[the study of a defect in HSE06 (on r2SCAN's structures)] ScV7O19 (P63mc), Mo on V's site: EC − ED of the dopant (HSE06) = 0.97 eV, HSE06 ionization energy of the deepest defect level, measured from the nearer band edge = 0.97 eV
[the study of a defect in HSE06 (on r2SCAN's structures)] Ba2Si3O8 (P21/c), F on O's site: EC − ED of the dopant (HSE06) = 1.28 eV, EA − E_VBM of the defect (HSE06) = 5.02 eV, HSE06 ionization energy of the deepest defect level, measured from the nearer band edge = 1.28 eV